First-principles data

Cu2TeS3 (Cc); r²SCAN+rVV10; theoretical density 4.92 g/cm^3; E_hull (compound itself excluded from the hull) 60 meV per atom; E_coh 3.48 eV per atom